First-principles data

| Crystal | Symmetry | Theory | Zero-frequency electronic refractive index | ε_inf | Refractive index at 589 nm | Long-wavelength birefringence | Optical birefringence at 589 nm | Energy at which direct absorption first reaches 1 per micrometre [eV] |
|---|---|---|---|---|---|---|---|---|
| Br2S2Y | P-1, no. 2 | r²SCAN+rVV10 shifted to the HSE06 gap | 2.08 | 4.33 | 2.23 | 0.267 | 0.423 | 2.45 |